With r²SCAN+rVV10, we obtain for La/V co-doped tetragonal HfO₂ (P42/nmc) with 9.38% La and 9.38% V on the cation sites (0 GPa, Hf₂₆La₃V₃O₆₄ quasirandom supercell, single configuration) (remark: the tetragonal cell is distorted, and is tetragonal only on average) a density of 9.484 g/cm³ and an effective polar phonon frequency of 235 cm-1.
With PBEsol, we obtain for a single Al adatom on Ti(0001) with both in-plane lattice constants reduced by 3% (remark: the program warned about an electronic state; the clean slab's structure differs between functionals) a distance to the nearest Ti atom (at its lowest site) of 2.64 Å, a height above the clean surface's outermost atom (at its lowest site) of 1.56 Å and a magnitude of its Hirshfeld spin moment (at its lowest site) of 0.00 μB.
Calculations on HCHO(ad) → HCO(ad) + H(ad) on Mo(110) with toluene precoverage 1.1 nm⁻² (A = 1.75 nm²) with r²SCAN+rVV10//rev-vdW-DF2 (remark: the same calculation in rev-vdW-DF2 missed its lab check on clean surfaces' barriers) yield an activation barrier from the adsorbed reactant of 0.42 eV and a reverse activation barrier from the separately adsorbed products of 0.94 eV.
With r2SCAN, we obtain for a Ga atom (bonded to 4 O; to 5 O without the defect; 1.89 Å from the defect) at an O vacancy (charge +2; the missing O was bonded to 1 In, 1 Ga and 1 Zn; nearest metals Ga at 1.9 Å, Zn at 2.0 Å, In at 2.6 Å, Ga at 3.3 Å and Ga at 3.3 Å) in amorphous In-Ga-Zn-O (In:Ga:Zn = 2:1:2) (remark: not checked against measurements; a learned potential made the glass; includes a lasting rearrangement of the glass; without the cell's charged background, about 0.2 eV higher per unit of positive charge; with the core hole its sign may differ) an initial-state Ga 1s binding-energy shift (relative to its element's mean in the defect-free film) of -0.07 eV and an initial-state Ga 1s binding-energy shift (relative to the same atom without the defect) of 0.11 eV.
Calculations on an O atom (bonded to 3 Ga at 1.86 to 1.95 Å) in amorphous Ga₂O₃ (quenched sample no. 8, free of defects) with r²SCAN with semicore states (remark: such values missed their lab check; a learned potential made the glass) yield a quadrupole coupling C_Q of ¹⁷O of 6.21 MHz.
Calculations on Al(111) surface alloy with 25 at.% Ir in the outermost layer with r²SCAN+rVV10 (remark: the added element's arrangement is assumed) yield a d-band centre of top-layer Ir relative to the Fermi level of -2.19 eV.
With r²SCAN on HSE06 geometries, we obtain for a Mn dopant on a Hf site in hafnium zirconate (HfZrO₄) (Pc) (polar orthorhombic phase, Hf and Zr in alternate (001) planes, charge +1, spin 2, about C1 symmetry, nucleus: Hf with 7 O at 2.02 to 2.35 Å, 3.32 Å from the atom with the most spin) (remark: a state with opposed spins is lower; the ground state is unsure) a net spin on the atom (in its Voronoi cell) of 0.003 electrons.
With HSE06, we obtain for the complex formed by an O dopant on a N site and a N-site vacancy in zinc-blende boron nitride (charge +1, spin 1/2, about Cs symmetry, nucleus: B with 4 N at 1.54 to 1.57 Å, 2.3 Å from the atom with the most spin, mean of 2 alike) (remark: this charge is never the stable one; in a test radical the isotropic part was over 25% off the all-electron value) a principal ¹¹B hyperfine value (smallest in size) of 14.8 MHz, a principal ¹¹B hyperfine value (middle in size) of 15.6 MHz, a principal ¹¹B hyperfine value (largest in size) of 18.1 MHz and a core-polarization part of the isotropic ¹¹B hyperfine coupling of 0.17 MHz.